formula & case & theory & remark & initial-state Zn 1s binding-energy shift (relative to its element's mean in the defect-free film) [eV] & initial-state Zn 1s binding-energy shift (relative to the same atom without the defect) [eV] \\
\hline
amorphous Ga-Zn mixed oxide with a molar Ga-to-Zn ratio of 1:1 & Zn atom (bonded to 4 O; 3.84 Å from the defect) at an O vacancy holding one H (charge -1; as H on metal; the missing O was bonded to 2 Ga and 1 Zn; nearest metals Ga at 1.4 Å, Ga at 2.0 Å, Zn at 2.0 Å, Ga at 3.3 Å and Ga at 3.5 Å) & r²SCAN & not checked against measurements; a learned potential made the glass; metals trap two of the electrons; includes a lasting rearrangement of the glass; without the cell's charged background, about 0.2 eV higher per unit of positive charge; with the core hole its sign may differ & 0.03 & 0.14 \\
a-InGaZnO (In:Ga:Zn = 2:1:3) & Zn atom (bonded to 4 O; 2.75 Å from the defect) (the lower in shift of 2 such) at interstitial H (charge +1; as a hydroxyl; nearest metals In at 2.5 Å, Zn at 2.6 Å, In at 2.6 Å, Zn at 2.7 Å and Zn at 2.8 Å) & r²SCAN & not checked against measurements; a learned potential made the glass; without the cell's charged background, about 0.2 eV higher per unit of positive charge; with the core hole its sign may differ & -0.30 & 0.12 \\
amorphous In-Zn mixed oxide with a molar In-to-Zn ratio of 1:2 & Zn atom (bonded to 4 O; 3.78 Å from the defect) at an O vacancy holding one H (charge -1; as H on metal; the missing O was bonded to 3 In and 2 Zn; nearest metals In at 1.8 Å, Zn at 2.1 Å, In at 2.3 Å, In at 2.8 Å and Zn at 2.9 Å) & r²SCAN & not checked against measurements; a learned potential made the glass; it may ionize in a larger cell; metals trap two of the electrons, and in HSE06 such forms are almost never as stable as charge +1; without the cell's charged background, about 0.2 eV higher per unit of positive charge; with the core hole its sign may differ & 0.22 & 0.20 \\
amorphous Ga-Zn mixed oxide with a molar Ga-to-Zn ratio of 2:1 & Zn atom (bonded to 5 O; to 4 O without the defect; 3.92 Å from the defect) at an O vacancy with one H 2.0 Å away (charge -1; as H on metal; the missing O was bonded to 2 Ga and 2 Zn; the metals nearest to the vacant site are Ga at 1.5 Å, Zn at 1.6 Å, Ga at 2.0 Å, Zn at 2.7 Å and Zn at 2.8 Å) & r²SCAN & not checked against measurements; a learned potential made the glass; metals trap two of the electrons; without the cell's charged background, about 0.2 eV higher per unit of positive charge; with the core hole its sign may differ & -0.02 & -0.27 \\
amorphous Ga-Zn oxide (Ga:Zn = 1:2) & Zn atom (bonded to 4 O; 3.71 Å from the defect) at an O vacancy holding two H (charge 0; as two H on metals; the missing O was bonded to 4 Zn; nearest metals Zn at 1.6 Å, Zn at 1.8 Å, Zn at 2.3 Å, Zn at 2.6 Å and Zn at 3.4 Å) & r²SCAN & not checked against measurements; a learned potential made the glass; with the core hole its sign may differ & -0.05 & -0.04 \\
amorphous In-Zn mixed oxide with a molar In-to-Zn ratio of 1:5 & Zn atom (with a share of the trapped electrons; neighbours O at 1.95, 2.04 and 2.06 Å; nearest metal Zn at 2.46 Å; 1.81 Å from the defect) at an O vacancy (charge 0; the missing O was bonded to 4 Zn; nearest metals Zn at 1.7 Å, Zn at 1.7 Å, Zn at 1.8 Å, Zn at 2.4 Å and Zn at 3.2 Å) & r²SCAN & not checked against measurements; a learned potential made the glass; with the core hole its sign may differ & 0.96 & 0.70 \\
amorphous Ga-Zn mixed oxide with a molar Ga-to-Zn ratio of 1:5 & Zn atom (bonded to 4 O; 3.92 Å from the defect) at an O vacancy holding two H (charge 0; as two H on metals; the missing O was bonded to 1 Ga and 3 Zn; nearest metals Zn at 1.6 Å, Ga at 2.0 Å, Zn at 2.2 Å, Zn at 2.3 Å and Ga at 3.3 Å) & r²SCAN & not checked against measurements; a learned potential made the glass; with the core hole its sign may differ & -0.19 & -0.10 \\
amorphous InGaZnO4 (a-InGaZnO4) & Zn atom (neighbours O at 1.83, 1.86 and 1.97 Å; nearest metal Zn at 2.76 Å; 3.94 Å from the defect) at interstitial H (charge +1; as a hydroxyl; nearest metals Zn at 2.6 Å, In at 2.6 Å, Ga at 2.6 Å, In at 2.7 Å and Zn at 2.8 Å) & r²SCAN & not checked against measurements; a learned potential made the glass; includes a lasting rearrangement of the glass; without the cell's charged background, about 0.2 eV higher per unit of positive charge; with the core hole its sign may differ & 0.78 & 0.82 \\